Simulation summary

When Sc$_{2}$BiSbSe$_{6}$ (Cm, No. 8) is calculated with r²SCAN+D3(BJ), the average distance from Bi to its 6 nearest neighbors is 2.941 Å and the average distance from Sb to its 6 nearest neighbors is 2.915 Å.
We ran DFT-PBEsol on Bi2SbAu3F18 (Immm) and found that its average distance from Bi to its 6 nearest neighbors is 2.246 Å.
We ran DFT-r2SCAN on BiSb$_{3}$SeTe$_{5}$ (Imm2, No. 44) and found that its average distance from Bi to its 6 nearest neighbors is 3.119 Å.
We ran DFT-r2SCAN on Ra$_{2}$Bi$_{3}$SbO$_{12}$ (C2, No. 5) and found that its average distance from Bi to its 6 nearest neighbors is 2.120 Å and its average distance from Sb to its 6 nearest neighbors is 2.006 Å.
When La$_{6}$As$_{2}$SbBi$_{2}$P (C2/m, No. 12) is calculated with DFT-r2SCAN, the average distance from Bi to its 6 nearest neighbors is 3.274 Å and the average distance from P to its 6 nearest neighbors is 3.111 Å.
We ran DFT-r2SCAN on Ni$_{6}$Sn$_{4}$InBi (Amm2, No. 38) and found that its average distance from Bi to its 6 nearest neighbors is 2.655 Å.
We ran DFT-PBEsol on Ge$_{2}$BiSbTe$_{6}$ (Cm, No. 8) and found that its average distance from Bi to its 6 nearest neighbors is 3.116 Å and its average distance from Sb to its 6 nearest neighbors is 3.068 Å.
When Ge2BiSbSe5 (Cm) is calculated with DFT-r2SCAN, the average distance from Bi to its 6 nearest neighbors is 2.932 Å and the average distance from Sb to its 6 nearest neighbors is 2.929 Å.